Calculated properties

r²SCAN+rVV10 gives the (111) surface plane of palladium in Fm-3m a surface energy of 1.9 J/m2. When Pd (fcc, Fm-3m) is measured, the mean surface energy is 2.1 J/m². r²SCAN predicts that ordered Zr0.25Ti0.75N in Cmmm has a shear modulus of 183 GPa and a Young's modulus of 451 GPa. r²SCAN predicts that a B interstitial defect in ordered Mg0.5Cd0.5O in R-3m (remark: may include the filling of a band) has a binding energy of one added B atom of -3.09 eV. r²SCAN predicts that an O interstitial defect in SnNi2 in P6_3/mmc has a binding energy of one added O atom of 0.12 eV, a volume that one added O atom takes up of 12.5 Å³ and a change of the cell's net moment with one O atom added of 0.98 μB. TASK predicts that tetragonal rutile tin dioxide has a calculated excess of the least direct gap over the band gap in TASK of 0.00 eV. RPBE predicts that Mo2Si in I4/mcm (slab: large) has an adsorption energy of H by RPBE of -0.52 eV, an adsorption energy of OH by RPBE of -0.79 eV and an adsorption energy of H less that of OH by RPBE of 0.26 eV. HSE06 predicts that ZnBe2Te3 in Cc has a calculated least direct gap of 3.14 eV and a calculated band gap with spin-orbit coupling of 2.46 eV. the study of adsorption in HSE06+D4 (starting from r²SCAN+rVV10's structures) predicts that the (001) surface of InSbSe3 in Pnma (remark: at this coverage) has an adsorption energy of H by HSE06+D4 of 1.12 eV.